r2SCAN+rVV10 run on Cu2CdSiSe4 in Pmn21, neutral selenium vacancy finished: net magnetic moment of the vacancy supercell relative to the pristine supercell = 0.00 μB
r²SCAN run on Ce3MgIr8 in R3m finished: average volume per atom = 17.8 A^3/atom
r2SCAN+U, under hydrostatic pressure run on LuCuO3 in Pnma finished: bulk modulus under hydrostatic pressure = 145 GPa
r²SCAN run on Cu2ZrSn(11-20) in P63/mmc finished: non-dissociative CO2 adsorption energy with the r2SCAN functional = -1.85 eV
r²SCAN run on CaAl2Se2S2 in Fddd finished: magnetic moment per atom = 0.00 μ_B/atom
PBEsol run on Sc5Te4 in I4/m finished: magnetic moment per atom = 0.00 μ_B/atom
r²SCAN run on Ta4W5 in I4/mmm, (310) surface finished: electron work function = 3.95 eV
r²SCAN run on LuNiGa4 in Cmcm, (100) surface, no spin finished: surface energy per unit area = 1.23 J/m^2